SevenNet-0 (machine-learned potential) run on AlB2N3 [#36], neutral N self-interstitial, 48-atom supercell, elemental reference states finished: formation energy = 2.98 eV
PBE+D3 run on 8H-SiC [P63mc] finished: calculated largest energy gap near the Fermi level = 1.772 eV, calculated gap between the highest occupied and lowest unoccupied levels = 1.772 eV [experimental value: band gap 2.86 eV (8H, indirect, exciton gap)]